Computed values

Q: What does PBEsol+DMFT give for the cadmium molybdenum fluoride CdMoF₆ (R3̄)?
A: The maximum dynamically screened moment of a d shell in the paramagnetic state is 1.864 μ_B and the highest instantaneous on-site magnetic moment of the d electrons is 2.089 μ_B.

Task: estimate the PET-OMAD-S (machine-learned potential) result for Ba2SrS3 (P-3m1).
Answer: B0 47 GPa

Q: What does DFT (r2SCAN) give for the iron indium oxide FeInO₄ (I4₁md) (in the unit cell of FeAlO₄)?
A: The avg. NN distance rNN is 1.761 Å and the mean In-site bond distance (CN = 6) is 1.969 Å.

Task: estimate the hybrid DFT (HSE06) result for Pb₃ZnSe₂Te₂ (Cmmm).
Answer: theoretical VBM–CBM gap 0.0 eV